Calculated properties

formula; case; method; remark; result
Ru(0001)-p(2×2)-O (θ = 1/4, hcp sites); "Cl atom (bonded to Ga; one of 2 alike) of intact adsorbed GaCl3, surface coverage 0.99 nm⁻²"; r²SCAN+rVV10; at best metastable, as a reacted form is lower; "bond length Cl-Ga 2.12 Å; height above the adsorbate-free surface's top heavy atom 2.8 Å"
α-cristobalite SiO2(101) with 4.9 single silanols per nm²; "Cl atom (in C6H18ClGaSbSi2; bonded to Ga; accepting an H bond from O) of the adsorbed product of the step O-GaCl2* + Sb(SiMe3)3 → O-GaCl(Sb(SiMe3)2)* + SiMe3Cl (earlier: GaCl3 monomer binds at O-H and loses Cl as HCl), coverage 0.61 per nm²"; r²SCAN+rVV10; the product may have lower forms; "bond length Cl-Ga 2.20 Å; hydrogen-bond length from H to its acceptor (accepted from O) 2.18 Å; height above the adsorbate-free surface's top heavy atom 1.8 Å"